Q: What does PBEsol on rescaled r2SCAN geometries give for interstitial Cl in TiAlN2 (I41/amd) (most stable site, Cl taken from Cl2 gas) (remark: not checked against measurements; the small cell strains the interstitial, raising its energy)?
A: The dissolution energy neglecting zero-point vibrations is 7.05 eV and the solution energy with zero-point vibrational energy (ZPVE) evaluated at the r2SCAN level is 7.09 eV.

Task: estimate the optB86b-vdW on r2SCAN geometries result for platinum at the silicon position (PtSi) in zirconium disilicide (ZrSi2) (Cmcm) (most stable of the symmetry-inequivalent sites, chemical-potential limits from the pure elements or the onset of spontaneous vacancies, other compounds neglected) (remark: not checked against measurements).
Answer: heat of solution of bulk platinum at the Zr-rich limit -1.91 eV and heat of solution of bulk platinum at the Si-rich limit -0.91 eV

Task: estimate the PBE0-D3(BJ) on r2SCAN+rVV10 geometries result for one Ar atom in InGaZnO4 in non-crystalline form (most stable site in a single supercell, center 1.24 Å from the nearest unperturbed host atom, shortest guest–host distance d(Ar–O) = 2.67 Å) (remark: not checked against measurements; a learned potential made the glass; bonds of the glass change).
Answer: incorporation energy relative to the isolated gas species (negative if bound) 1.43 eV

Task: estimate the r2SCAN meta-GGA result for bismuth at the tungsten position (BiW) in ditungsten nitride (W2N) (I41/amd) (remark: not checked against measurements; the host's order may not be its lowest; the ideal crystal is unstable in this method).
Answer: defect formation energy of dissolved Bi, chemical potentials fixed by bulk Bi and bulk W 4.16 eV

Task: estimate the r2SCAN meta-GGA result for bismuth at the nickel position (BiNi) in nickel monosilicide (NiSi) (Pnma) (element-rich limits at μ_i = μ_i(pure element) or where a vacancy formation energy reaches zero, other compounds neglected) (remark: not checked against measurements).
Answer: heat of solution of bulk bismuth at the Ni-rich limit 6.56 eV and heat of solution of bulk bismuth at the Si-rich limit 5.61 eV

Q: What does PBEsol on r2SCAN geometries give for indium at the silicon position (InSi) in trinickel silicide (Ni3Si) (Pm-3m) (element-rich limits at μ_i = μ_i(pure element) or where a vacancy formation energy reaches zero, other compounds neglected) (remark: not checked against measurements)?
A: The heat of solution of bulk indium at the Ni-rich limit is 0.08 eV and the heat of solution of bulk indium at the Si-rich limit is 2.20 eV.

Task: estimate the RPBE on r2SCAN geometries result for antimony at the aluminum position (SbAl) in Ni2Al3 (P-3m1) (energetically preferred site among the inequivalent ones) (remark: not checked against measurements).
Answer: defect formation energy of dissolved Sb, chemical potentials fixed by bulk Sb and bulk Al 0.88 eV

Task: estimate the optB86b-vdW on r2SCAN geometries result for tin at the palladium position (SnPd) in dipalladium silicide (Pd2Si) (P-62m) (energetically preferred site among the inequivalent ones) (remark: not checked against measurements).
Answer: defect formation energy of dissolved Sn, chemical potentials fixed by bulk Sn and bulk Pd 1.49 eV

Task: estimate the r2SCAN on r2SCAN+rVV10 geometries result for one NH3 molecule in As2Se3 in non-crystalline form (most stable site in a single supercell, center 2.97 Å from the nearest unperturbed host atom, shortest guest–host distance d(N–As) = 2.64 Å) (remark: not checked against measurements; a learned potential made the glass).
Answer: incorporation energy relative to the isolated gas species (negative if bound) -0.29 eV

Task: estimate the PBEsol on r2SCAN geometries result for beryllium at the aluminum position (BeAl) in niobium trialuminide (NbAl3) (I4/mmm) (energetically preferred site among the inequivalent ones) (remark: not checked against measurements).
Answer: defect formation energy of dissolved Be, chemical potentials fixed by bulk Be and bulk Al 0.72 eV

Task: estimate the RPBE on rescaled r2SCAN geometries result for one F atom captured by the Nb monovacancy in niobium mononitride (NbN) (P-6m2) (F neighboring 2 Nb and 4 N, vacancy creation included, reference states: F2(g) for added F, elemental niobium for removed Nb) (remark: not checked against measurements).
Answer: dissolution energy neglecting zero-point vibrations 1.44 eV and solution energy with zero-point vibrational energy (ZPVE) evaluated at the r2SCAN level 1.50 eV

Q: What does rev-vdW-DF2 on r2SCAN+rVV10 geometries give for one NO molecule in porous methylated silica glass (SiCOH) containing two CH3 groups per three Si (modeled by Si27C18O45H54) (most stable site in a single supercell, center 3.07 Å from the nearest unperturbed host atom, shortest guest–host distance d(O–H) = 2.78 Å) (remark: not checked against measurements; the glass is a bond-switching model; the search can miss sites where the gas takes an electron or reacts)?
A: The incorporation energy relative to the isolated gas species (negative if bound) is -0.24 eV.

Task: estimate the HSE06 on r2SCAN geometries result for an extra Ir atom in amorphous GeSe (charge +1, Fermi level at mid-gap, mean over cells' lowest sites) (remark: not checked against measurements; a learned potential made the glass).
Answer: solution energy relative to an isolated Ir atom -7.31 eV

Task: estimate the PBEsol on rescaled r2SCAN geometries result for an interstitial phosphorus atom (P_i) in titanium monocarbide (TiC) (Fm-3m) (minimum-energy P_C kick-out configuration, P adjacent to 1 C and 6 Ti, C host atoms displaced from lattice sites, P from P2 gas) (remark: not checked against measurements; the lowest interstitial has a host atom off its site, which may take a high barrier to reach; in the undisturbed crystal it would dissolve less, bind to vacancies more strongly and perhaps move faster).
Answer: dissolution energy neglecting zero-point vibrations 2.65 eV and solution energy with zero-point vibrational energy (ZPVE) evaluated at the r2SCAN level 2.70 eV

Task: estimate the optB86b-vdW on r2SCAN geometries result for osmium at the hafnium position (OsHf) in hafnium diboride (HfB2) (P6/mmm) (element-rich limits at μ_i = μ_i(pure element) or where a vacancy formation energy reaches zero, other compounds neglected) (remark: not checked against measurements; may not be converged with the cell's size).
Answer: heat of solution of bulk osmium at the Hf-rich limit 5.25 eV and heat of solution of bulk osmium at the B-rich limit 2.13 eV

Task: estimate the PBEsol on r2SCAN geometries result for Ni interstitial in a-La2Hf2O7 (charge state +1, E_F at midgap, averaged over the lowest-energy site of each cell) (remark: not checked against measurements; a learned potential made the glass).
Answer: insertion energy relative to bulk Ni 1.40 eV and solution energy relative to an isolated Ni atom -4.06 eV

Task: estimate the r2SCAN+rVV10 on r2SCAN geometries result for Ni interstitial in a-TiO2 (charge state +3, E_F at midgap, averaged over the lowest-energy site of each cell) (remark: not checked against measurements; a learned potential made the glass).
Answer: insertion energy relative to bulk Ni -1.08 eV and solution energy relative to an isolated Ni atom -5.93 eV

Q: What does r2SCAN meta-GGA give for zirconium at the aluminum position (ZrAl) in ruthenium monoaluminide (RuAl) (Pm-3m) (remark: not checked against measurements)?
A: The defect formation energy of dissolved Zr, chemical potentials fixed by bulk Zr and bulk Al is -0.01 eV.

Q: What does r2SCAN meta-GGA give for one excess Ta atom in organosilicate low-k dielectric (SiCOH) with 1/4 of bridges as CH2 (charge state +1, E_F at midgap, averaged over the lowest-energy site of each cell) (remark: not checked against measurements; the glass is a bond-switching model)?
A: The insertion energy relative to bulk Ta is 3.89 eV and the solution energy relative to an isolated Ta atom is -4.03 eV.

Task: estimate the r2SCAN+rVV10 result for one N2 molecule in CaMgSi2O6 in non-crystalline form (most stable site in a single supercell, center 2.09 Å from the nearest unperturbed host atom, shortest guest–host distance d(N–O) = 2.60 Å) (remark: not checked against measurements; a learned potential made the glass; bonds of the glass change).
Answer: incorporation energy relative to the isolated gas species (negative if bound) 0.61 eV and vibrational zero-point contribution to the solution energy E_sol 0.05 eV

Task: estimate the optB86b-vdW on r2SCAN geometries result for cadmium at the niobium position (CdNb) in Nb4N3 (I4/mmm) (most stable of the symmetry-inequivalent sites, chemical-potential limits from the pure elements or the onset of spontaneous vacancies, other compounds neglected) (remark: not checked against measurements).
Answer: heat of solution of bulk cadmium at the Nb-rich limit 3.40 eV and heat of solution of bulk cadmium at the N-rich limit 1.39 eV

Q: What does r2SCAN meta-GGA give for cadmium at the copper position (CdCu) in copper dialuminide (CuAl2) (I4/mcm) (remark: not checked against measurements)?
A: The defect formation energy of dissolved Cd, chemical potentials fixed by bulk Cd and bulk Cu is 1.86 eV.

Q: What does RPBE on r2SCAN geometries give for an interstitial gold atom (Au_i) in vanadium mononitride (VN) (P-6m2) (remark: not checked against measurements; it pushes an atom of V off its site)?
A: The heat of solution of Au from bulk gold is 14.90 eV.

Q: What does r2SCAN meta-GGA give for an interstitial cadmium atom (Cd_i) in moly disilicide (MoSi2) (I4/mmm) (remark: not checked against measurements; may not be converged with the cell's size; a lower, disordered structure isn't counted; it pushes an atom of Si off its site)?
A: The heat of solution of Cd from bulk cadmium is 7.32 eV.